First-principles data

ordered Ga₀.₂₅Al₀.₇₅N (Cm, #8), Cd replacing Ga (site 1 of 2), on 1 of 4 sublattice sites by PET-OMat-S (machine-learned potential) → substitution energy E_sub 3.50 eV
Ta₂TiC₃ (Immm, #71), (010) surface, 8.9 Å thick film by GGA-PBE → γ_surf 1.54 J/m^2
SrH₂ (Fm3̄m, #225), neutral Sr vacancy, 24-site supercell by HSE → computed widest DOS gap near the Fermi level E_F 1.884 eV, computed HOMO-LUMO gap 0.000 eV
HfTh3Pd12 (P-3m1) by MACE-MPA-0 (machine-learned potential) → cell volume per atom 18.1 A^3/atom
MgVCrO₄ (Imma, #74), neutral Cr-on-vanadium antisite, 28-site supercell by GGA-PBEsol → average outward movement of the atoms coordinating the defect site -0.020 Å, maximum host-atom displacement 0.034 Å
ordered SrHf₀.₅Ti₀.₅O₃ (I4/m, #87), neutral Ti-on-Hf antisite, 40-site supercell by GGA-PBE → average outward movement of the atoms coordinating the defect site -0.069 Å, maximum host-atom displacement 0.139 Å
ScAlZnO₄ (R3m, #160) by WC → cell volume per atom 10.8 A^3/atom
Mo₂As₂O (R3̄m, #166), (0001) surface, 12.6 Å thick film by GGA-PBEsol → nearest-neighbor distance averaged over all atoms 2.098 Å, slab thickness d between the centres of the outermost atoms 11.09 Å, minimum nearest-neighbour distance 1.747 Å